Computed values

Compound, Case, Method, Remark, Result
bare (100) face of TiN, "inhibitor layer of p-toluidine (bound by toluidine → C7H8N* + ½ H2), lateral cell area: 1.78 nm²", RPBE//r²SCAN+rVV10, r2SCAN+rVV10 missed its lab check on layers' densities and losses, "saturation coverage, until sites run out or further molecules gain over 0.8 eV less than the first 4.5 molecules per nm²"
Ru(10-10) (clean surface), "inhibitor layer of (dimethylamino)trimethylsilane (bound by SiMe3(NMe2) → SiC5H14N* + ½ H2), lateral cell area: 0.92 nm²", r²SCAN+rVV10, this method missed its lab check on layers' densities and losses, "saturation coverage, until sites run out or further molecules gain over 1.3 eV less than the first 2.2 molecules per nm²"
bare Mo(110), "inhibitor layer of pinacolborane (bound by HBpin → BC6H12O2* + ½ H2), 1.54 nm² cell", optB88-vdW//r²SCAN+rVV10, r2SCAN+rVV10 missed its lab check on layers' densities and losses, "saturation coverage, until sites run out or further molecules gain over 1.5 eV less than the first 2.6 molecules per nm²"
amorphous Ta2O5 with 4.7 OH per 100 Å² of surface, "inhibitor layer of (dimethylamino)trimethylsilane (bound by SiMe3(NMe2) + H* → SiC3H9* + C2H7N), lateral cell area: 1.27 nm²", r²SCAN+rVV10, this method missed its lab check on layers' densities and losses; one patch of a glass that a learned potential made; the slab has a lower form, "saturation coverage, until sites run out or further molecules gain over 0.7 eV less than the first 3.9 molecules per nm²"
"HfO2(-111) (monoclinic, hydroxylated, terminal OH 2.3/nm², bridging OH 2.3/nm²)", "inhibitor layer of aniline (bound by aniline + OH* → C6H6N* + H2O), lateral cell area: 1.31 nm²", optB88-vdW//r²SCAN+rVV10, r2SCAN+rVV10 missed its lab check on layers' densities and losses; the full layer is unfavourable at 200 °C and 100 Pa, "saturation coverage, until sites run out or further molecules gain over 0.5 eV less than the first 4.6 molecules per nm²"
amorphous Al2O3 with 7.2 OH per 100 Å² of surface, "inhibitor layer of trimethoxy(phenyl)silane (bound by SiPh(OMe)3 + H* → SiC8H11O2* + CH4O), lateral cell area: 1.11 nm²", optB88-vdW//r²SCAN+rVV10, r2SCAN+rVV10 missed its lab check on layers' densities and losses; one patch of a glass that a learned potential made; sensitive to the site; the full layer is bonded otherwise than a lone molecule; the slab has a lower form, "saturation coverage, until sites run out or further molecules gain over 0.7 eV less than the first 1.8 molecules per nm²"
"GaN(0001) with every outermost Ga atom capped, 75% by OH and 25% by H2O", "inhibitor layer of aniline (bound by aniline + OH* → C6H6N* + H2O), lateral cell area: 1.05 nm²", HSE06-D3(BJ)//r²SCAN+rVV10, r2SCAN+rVV10 missed its lab check on layers' densities and losses; sensitive to the site; some protons have moved; the slab has a lower form; this layer may not form, "saturation coverage, until sites run out or further molecules gain over 0.5 eV less than the first 2.9 molecules per nm²"
Cu(111) (clean surface), "inhibitor layer of CF3C2H4SH (bound by CF3C2H4SH → C3H4SF3* + ½ H2), lateral cell area: 1.48 nm²", RPBE//r²SCAN+rVV10, r2SCAN+rVV10 missed its lab check on layers' densities and losses, "saturation coverage, until sites run out or further molecules gain over 0.9 eV less than the first 4.7 molecules per nm²"
"disordered RuO2 layer on Ru(0001), with 3.8 OH per nm² (a model of ruthenium's native oxide)", "inhibitor layer of pyridine (bound by pyridine → pyridine*), 1.57 nm² cell", RPBE//r²SCAN+rVV10, r2SCAN+rVV10 missed its lab check on layers' densities and losses; its electronic state is in doubt; one more molecule would fit; one patch of a glass that a learned potential made, "saturation coverage, until sites run out or further molecules gain over 0.5 eV less than the first 1.3 molecules per nm²"
Ir(111) (clean surface), "inhibitor layer of (dimethylamino)trimethylsilane (bound by SiMe3(NMe2) → SiC5H14N* + ½ H2), lateral cell area: 1.59 nm²", optB88-vdW//r²SCAN+rVV10, r2SCAN+rVV10 missed its lab check on layers' densities and losses, "saturation coverage, until sites run out or further molecules gain over 0.8 eV less than the first 1.9 molecules per nm²"
"bare cubic TaN(100), distorted", "inhibitor layer of (dimethylamino)trimethylsilane (bound by SiMe3(NMe2) → SiC5H14N* + ½ H2), 1.54 nm² cell", optB88-vdW//r²SCAN+rVV10, r2SCAN+rVV10 missed its lab check on layers' densities and losses; its electronic state is in doubt, "saturation coverage, until sites run out or further molecules gain over 0.7 eV less than the first 1.9 molecules per nm²"
Rh(111) (clean surface), "inhibitor layer of aniline (bound by aniline → C6H6N* + ½ H2), lateral cell area: 0.99 nm²", optB88-vdW//r²SCAN+rVV10, r2SCAN+rVV10 missed its lab check on layers' densities and losses; its electronic state is in doubt, "saturation coverage, until sites run out or further molecules gain over 2.0 eV less than the first 4.0 molecules per nm²"